DFT results

[DFT-PBE] MgCdZn2O4 (P3m1), uniaxial [11-20] strain of -1%: conduction-band effective mass = 0.17 m_e
[PET-MAD-S 1.6 (machine-learned potential)] inverse perovskite La3InN, 1 GPa (remark: without LO-TO splitting): highest phonon wavenumber at q = 0 (without LO–TO splitting) = 243 cm-1